{"compound": "Mg4La2IrRh", "space_group": "No. 38", "method": "DFT-HSE06", "remark": "doubtful: it includes the strain energy of another functional's geometry", "formation enthalpy [eV per atom]": -0.5}
{"compound": "NaSrLaBr6", "space_group": "P3", "system": "neutral H interstitial, 27-atom cell", "method": "DFT-PBEsol", "remark": "doubtful: two programs disagree under PBEsol", "largest on-site spin moment [μ_B]": 0.525}
{"compound": "SrCa5O6(010) slab", "space_group": "No. 12", "system": "5.1 Å film", "method": "GW (G0W0 from r²SCAN)", "computed smallest valence-to-conduction band gap at the same k-point [eV]": 3.073}
{"compound": "ordered In3Se3.5S0.5", "space_group": "No. 166", "system": "middle pair", "method": "HSE06+D3(BJ)", "average DOS within approximately ±0.4 eV of the Fermi level [states/eV per atom]": 0.149}
{"compound": "W8Mo", "space_group": "I4/mmm", "system": "(110) surface, 13.4 Å film", "method": "DFT-HSE06", "average DOS within approximately ±0.2 eV of the Fermi level [states/eV per atom]": 0.509}
{"compound": "ordered Sc4Pt3Sn0.5Ge0.5", "space_group": "No. 42", "method": "DFT (LDA)", "average DOS within approximately ±0.4 eV of the Fermi level [states/eV per atom]": 0.692}
{"compound": "CdCl2-type cadmium dibromide", "system": "ultrathin sheet, 2 layers", "method": "rev-vdW-DF2", "electron affinity χ [eV]": 4.5}
{"compound": "TiNb2WAl12", "space_group": "No. 35", "system": "neutral W_{Nb} defect (site 2 of 2), 48-atom cell", "method": "DFT-r2SCAN", "average DOS within approximately ±0.4 eV of the Fermi level [states/eV per atom]": 0.200}